First-principles data

Bi at the S position in tungstenite (WS2) (P6_3/mmc) was studied in r²SCAN+rVV10 with HSE06 band edges (remark: this method missed its lab check on levels), where its E_ZPL (electron capture, initial charge 0) equals 1.28 eV, its lattice relaxation energy for electron capture by the 0 charge state equals 0.08 eV and its emission bandwidth at 300 K for electron capture by a center of charge 0 equals 0.15 eV.
Within HSE06-D3//r²SCAN+rVV10, MoO2Cl2-adsorbed hydroxylated m-HfO2 (001) surface, 7.6 bridging OH groups/nm² (molecular adsorption, coverage 0.95 nm⁻²) (remark: not checked against measurements) is found to have an adsorption energy, negative when adsorption is favourable of -2.22 eV.
Within r²SCAN+rVV10, an O atom (in CHO; bonded to C, and to Ir of the surface) of reacted HCHO (split into CHO (on Ir and O) and H (on Ir)) on (2×2)-O_fcc/Ir(111) at θ_O = 0.25 (adsorbed at an areal density of 0.98/nm²) (remark: other products may be lower) is found to have a d_O-C of 1.26 Å, an O(adsorbate)-Ir(surface) bond distance of 2.08 Å and a perpendicular height above the outermost heavy atom of the adsorbate-free substrate of 0.9 Å.
Within PBE0-D3(BJ)/SMD//B3LYP-D4 with no outer waters, the aqueous conversion of [Ga(C2H8N2)2(H2O)2]³⁺ (octahedral, singlet, ligand bound by 4 amine N) to [Ga(C2H9N2)2(OH)2(H2O)]³⁺ (trigonal bipyramidal, singlet, ligand bound by 2 amine N, protonated at amine N ×2) (balanced by liquid water; ligand, in any protonation state: ethylenediamine) (remark: not checked against measurements) is found to have a standard free energy change ΔG° at 25 °C of 26.7 kJ mol⁻¹.
gaseous MoCl3(OEt) (name: trichloro(ethoxo)molybdenum) was studied in ωB97M-V//ωB97X-D3(BJ), where its ΔE_relax (cation, neutral geometry → cation geometry) equals -0.41 eV and its anion relaxation energy (E_relaxed − E_neutral geometry) equals -1.00 eV.
In at the Si position in Si2CN4 (Aea2) was studied in DD-RSH-CAM (remark: a lower state may be missing; this method missed its lab check on levels), where its E_ZPL (electron capture, initial charge 0) equals 5.81 eV, its lattice relaxation energy for electron capture by the 0 charge state equals 1.19 eV, its average phonon energy for electron capture in charge state 0 equals 100 meV, its lower bound on the Huang–Rhys factor S for electron capture in charge state 0 equals 12.0, its classical energy barrier to non-radiative electron capture by the defect in charge state 0 equals 4.47 eV and its vertical emission energy for radiative electron capture by the 0 state equals 4.62 eV.
The 96 O atoms in low-density amorphous structure of InGaZnO4 at 5.53 grams per cubic centimetre (quenched, defect-free, sample ID 7) was studied in r²SCAN (remark: not checked against measurements; a learned potential made the glass), where its mean initial-state 1s binding energy of the 8 O atoms bound to 2 In and 2 Zn minus that of all O atoms equals 0.12 eV, its mean initial-state O 1s BE shift of the 4 atoms with 3 In nearest neighbors (vs. the overall O mean) equals -0.26 eV, its mean initial-state 1s binding energy of the 4 O atoms bound to 3 In and 1 Zn minus that of all O atoms equals 0.05 eV, its mean initial-state 1s binding energy of the 6 O atoms bound to 1 In and 2 Ga minus that of all O atoms equals 0.22 eV, its mean initial-state O 1s BE of the 14 atoms with a first shell of 1 In, 1 Ga and 1 Zn minus that of all O atoms equals -0.19 eV and its mean initial-state O 1s BE of the 5 atoms with a first shell of 1 In, 1 Ga and 2 Zn minus that of all O atoms equals 0.10 eV.
A surface Al atom (bonded to 3 N, and to Cl of the adsorbate; 1.7 Å below the adsorbate-free surface's top heavy atom; one of 2 alike) beside intact adsorbed HfCl4 on AlN(0001), with three F for every four top Al atoms (coverage 1.00 per nm²) was studied in PBEsol ΔSCF on r²SCAN+rVV10 geometries (remark: its lab check passed, but had no case like this; the slab has an unscreened polarization field; the slab's own field lowers the top's lines by roughly 0.55 eV against the substrate's; its calibration, in a metal, may not carry over; a bond of the surface opens), where its Al 2p3/2 core-level binding energy (CLBE, from the surface's pre-adsorption vacuum level, aligned to one measured peak) equals 80.16 eV.
Sn-site Mg in free-standing 1T-SnS2 single layer was studied in HSE06 (remark: such sites, shapes and spins missed their lab check), where its total spin moment, charge state -2 equals 0.0 μ_B, its nearest-neighbor Mg–S distance in charge state -2 equals 2.62 Å and its q_Bader(Mg), charge state -2 equals 1.69 e.
gaseous Mo(C6H6)2 (name: bis(benzene)molybdenum) was studied in binary-encounter-Bethe (BEB) theory on Hartree-Fock orbitals with an ωB97M-V threshold (remark: not checked against measurements; Hartree-Fock's electronic state may differ from DFT's), where its total ionisation cross section σ_ion for 8 eV electrons equals 3.15 Å², its total ionisation cross section σ_ion for 10 eV electrons equals 5.29 Å², its total ionisation cross section σ_ion for 12 eV electrons equals 7.79 Å², its total ionisation cross section σ_ion for 15 eV electrons equals 11.6 Å², its total ionisation cross section σ_ion for 20 eV electrons equals 18.2 Å² and its total ionisation cross section σ_ion for 30 eV electrons equals 27.5 Å².
the reaction H2* + Cl* → HCl* + H* on Al/Ni-terminated NiAl(110) was studied in rev-vdW-DF2 (remark: this method missed its lab check; DFT didn't follow the whole path), where its activation barrier with respect to the separately adsorbed reactants equals 0.84 eV.
Within ωB97M-V/SMD//B3LYP-D4, the aqueous cleavage of the Si-O bond of SiF2-O in the ring SiF2O(SiH2O)3 (a cluster model of SiO2) by water (3 further explicit waters, in pure water, associative path) (remark: this method missed its lab check) is found to have a Gibbs free energy barrier at 25 °C (largest rise from the reactants or any preceding minimum) of 45.4 kJ mol⁻¹ and a base-10 logarithm of the per-bond Eyring rate (s⁻¹) in neat water at 25 °C of 4.8.
rutile TiO2 with 1 Ti replaced by Al and 1 by Ta in a supercell of 8 formula units (lowest-energy configuration found, (110) film under 0% biaxial strain, space group Cm, ideal rutile axes with a ≤ b) was studied in LDA (remark: the same calculation in PBEsol on the r2SCAN+rVV10 structure missed its lab check; for one orientation of the dopants), where its electronic contribution to the permittivity along a equals 6.57, its relative permittivity at optical frequencies for E ∥ b equals 6.57 and its c-axis electronic dielectric constant equals 7.57.
Within optB88-vdW//r²SCAN+rVV10, dichlorodimethylsilane adsorbed on amorphous SiO2 surface bearing 4.1 OH groups per nm² (1.45 nm² periodic slab model) (remark: not checked against measurements; one patch of a glass that a learned potential made; the slab has a lower form) is found to have an energy change on adsorption of the intact molecule (negative if bound) of -0.99 eV.
Within HSE06, a Mg monovacancy in magnesium oxide (MgO) (charge -1, spin 1/2, about C4v symmetry, nucleus: O with 5 Mg at 2.14 to 2.22 Å, with the most spin) (remark: HSE06, which gave the structure, may spread the hole too far) is found to have an oxygen-17 hyperfine interaction tensor eigenvalue closest to zero of 66.5 MHz, a ¹⁷O HFC principal value Aii (second largest in magnitude) of 66.5 MHz, a ¹⁷O HFC principal value Aii (greatest in magnitude) of -275 MHz and a core-polarisation term of the isotropic ¹⁷O HFCC of 95.7 MHz.
Within HSE06, S at the N position in gallium nitride (GaN) is found to have a shortest S–Ga bond length, q = +1 of 2.24 Å and a Δr(S) from the lattice site, q = +1 of 0.05 Å.
Within B2GP-PLYP-D3(BJ)//ωB97X-D3(BJ), gaseous TiCp(OMe) (name: (cyclopentadienyl)(methoxo)titanium) (remark: the singlet is spin-contaminated, so the true gap is probably about twice this) is found to have a ΔE_elec(singlet − triplet) of 0.35 eV.
amorphous indium gallium zinc oxide (In:Ga:Zn = 4:2:3 in atomic ratio) with interstitial hydrogen (average over sites) was studied in HSE06 (remark: a learned potential made the glass; not checked against measurements; the RPA puts such levels lower in energy), where its charge transition level ε(+1/-1) below the CBM with the -1 state restricted to the hydride equals -1.02 eV.
Within r²SCAN, a Si dangling bond (backed by two Si and one O) with added OH near the interface of Al2O3 on Si(001) (bottom interface Si(001)/Al2O3, no. 2, 0.6 Å on the Si side) (remark: one site in one model; the site was built around H, so may be tight; a lower structure may be missing; the passivant also bonds to other atoms; not checked against measurements) is found to have a BE relative to a free OH radical (positive = bound), charge state 0 initial and final of 5.22 eV, a binding energy (positive if bound) relative to a free OH radical (Fermi level at the VBM of Si) of 5.22 eV, a binding energy (positive if bound) relative to a free OH radical (Fermi level at mid-gap of Si) of 5.12 eV and a binding energy (positive if bound) relative to a free OH radical (Fermi level at the CBM of Si) of 4.74 eV.
Within PBEsol, polar orthorhombic ZrO2 whose cation sites are 6.25% La and 6.25% Al, with 3.12% of the O sites vacant to compensate (fully relaxed (zero stress), one Zr28La2Al2O62 SQS realization, single ferroelectric domain, Voigt axes 1 ∥ long lattice vector and 3 ∥ P counted from fluorite) (remark: not checked against measurements; the polar phase is strongly distorted) is found to have a stiffness coefficient C11 of 280 GPa, a stiffness coefficient C22 of 320 GPa, a stiffness coefficient C33 of 353 GPa, a stiffness coefficient C23 of 119 GPa, a stiffness coefficient C13 of 108 GPa and a stiffness coefficient C12 of 115 GPa.
Within ωB97X-D3(BJ), gaseous BBr3(thf) (name: tribromo(tetrahydrofuran)boron) is found to have a Hirshfeld charge of the boron atom of 0.06 e, a minimum Hirshfeld charge on a single Br atom of -0.16 e, a maximum Hirshfeld partial charge among the Br atoms of -0.14 e and a Hirshfeld charge on the tetrahydrofuran ligand of 0.39 e.
Within RPBE on rescaled r²SCAN geometries, vacancy-trapped boron in Ru (P6_3/mmc) (B coordinated by 8 Ru, vacancy formation energy included, B from B2H6 releasing H2) (remark: not checked against measurements) is found to have a solution energy without ZPE correction of 2.02 eV and an E_sol incl. r2SCAN ZPE of 1.64 eV.
Within r²SCAN, Er at the In position in bixbyite In2O3 (neutral defect on the C2 indium site) is found to have an Er self-force constant along the softest principal axis of 14.7 eV/Å², an on-site force constant of Er along the intermediate principal axis of 17.5 eV/Å² and an Er self-force constant along the stiffest principal axis of 18.7 eV/Å².
Within ωB97M-V/SMD//B3LYP-D4, the aqueous-phase scission of the Si-C linkage by HF2⁻ in the SiF3-CH3 cluster representing an organosilicate low-κ dielectric (associative attack at 1 molar etchant, with 4 more water molecules included explicitly) (remark: this method missed its lab check) is found to have an in vacuo electronic energy contribution to the free energy of activation at 25 °C of 69.5 kJ mol⁻¹, an implicit solvation term in ΔG‡ (25 °C) of -23.1 kJ mol⁻¹, a vibrational zero-point term in the activation Gibbs energy at T = 25 °C of 4.7 kJ mol⁻¹, a thermal enthalpy term in the activation free energy at 25 °C of -2.5 kJ mol⁻¹ and an activation entropy term −TΔS‡ at 25 °C of 59.1 kJ mol⁻¹.
Within r²SCAN+rVV10, wurtzite GaN with B on 16.7% of the cation sites (stress-free, one quasi-random Ga40B8N48 cell) is found to have an ECN(Ga) of 4.0, a mean Ga bond length of 1.934 Å, an ECN(B) of 3.8, a mean B bond length of 1.624 Å, an ECN(N) of 3.4 and a mean N bond length of 1.828 Å.
Within DD-PBE0 on HSE06 geometries, Si at the Hf position in hafnium zirconium oxide (HfZrO4) (Pc) (polar orthorhombic phase, Hf and Zr in alternate (001) planes, charge -1, spin 1/2, about C1 symmetry, nucleus: O with 1 Si at 1.70 Å, 1 Hf at 2.11 Å and 1 Zr at 2.26 Å, 1.7 Å from the atom with the most spin) is found to have a ¹⁷O hyperfine coupling (Axx + Ayy + Azz)/3 of -51.8 MHz, an axial component of the ¹⁷O hyperfine tensor, (A∥ − A_iso)/2 of -7.68 MHz, a quadrupolar coupling constant χ of oxygen-17 of 3.17 MHz and an atomic spin population (Voronoi partitioning) of 0.049 electrons.
the reaction of H3O⁺(aq) with the SiO2 model cluster Si(OH)3-OSi(OH)3 that hydrolyzes the Si–O bond (associative attack at 1 molar etchant, with 4 more water molecules included explicitly) was studied in ωB97M-V/SMD//B3LYP-D4 (remark: this method missed its lab check; probably too high, as the hydronium must stay beside the bond), where its electronic energy ΔE of the prereaction complex referenced to the free reactants equals -57.9 kJ mol⁻¹, its electronic energy of the first saddle point (Si–O bond formation) measured from the separated reactants equals -11.2 kJ mol⁻¹, its electronic energy ΔE of the first intermediate (an adduct) with the separated reactants as zero equals -17.2 kJ mol⁻¹, its ΔE(TS2, H transfer) relative to separated reactants equals 6.2 kJ mol⁻¹, its Eel(INT2, adduct) − Eel(separated reactants) equals 5.4 kJ mol⁻¹ and its electronic energy change from the isolated reactants to intermediate 3 (adduct) equals 4.2 kJ mol⁻¹.
The band of the umbrella of CH3 bonded to N (6 modes per cell) at the reacting site after the step Ge-H* + Hf(NMe2)4 → Ge-Hf(NMe2)3* + HNMe2 on H-saturated Ge(100)-2×1 (two H per dimer, one on each Ge) (slab model with a cell area of 1.3 nm²) was studied in rev-vdW-DF2 (remark: not checked against measurements; the product may have lower forms), where its infrared band strength per cell for out-of-plane polarisation equals 8.4 km/mol.
the elementary step SiH2* + * → SiH* + H* on CoSi2(111) with Si termination was studied in rev-vdW-DF2 (remark: not checked against measurements), where its reaction energy relative to isolated adsorbed species, without coadsorbate interactions equals -0.26 eV.
brookite TiO2 with 6 Zr for Ti in 8 formula units (one quasi-random cell, stress-free, space group Pc) was studied in r²SCAN+rVV10 (remark: not checked against measurements; the brookite cell is probably only metastable; the brookite cell's phonons weren't tested), where its min. lattice const. equals 5.424 Å, its middle lattice parameter equals 5.680 Å, its largest unit cell length equals 9.797 Å, its V_cell/Z equals 37.73 Å3 and its maximum atomic displacement from ideal positions equals 0.17 Å.
Nb at the Al position in CuAl2 intermetallic (I4/mcm) was studied in PBEsol (remark: not checked against measurements), where its defect formation energy relative to the lowest-energy Nb site at the Cu-rich limit where a native defect becomes spontaneous equals 0.00 eV, its defect formation energy relative to the lowest-energy Nb site at the Al-rich limit where a native defect becomes spontaneous equals 0.00 eV and its formation energy above that of the most favorable Nb site, for chemical potentials at the middle of their allowed range equals 0.00 eV.
The reaction C6H6N* + H2 → aniline + H* at a full inhibitor layer of aniline (bound by aniline + OH* → C6H6N* + H2O; 3.9 per nm²) on amorphous Ta2O5 surface bearing 4.7 OH groups per nm² (1.27 nm² periodic slab model) was studied in optB88-vdW//r²SCAN+rVV10 (remark: r2SCAN+rVV10 missed its lab check on layers' densities and losses; one patch of a glass that a learned potential made; the slab has a lower form), where its energy barrier with respect to the adsorbed state equals 1.33 eV, its transition-state energy relative to the separated reactants equals 1.25 eV, its E(adsorbed products) − E(separated reactants) equals 0.87 eV, its energy of the separated products relative to the separated reactants equals 1.71 eV and its desorption energy of the gaseous by-product equals 0.85 eV.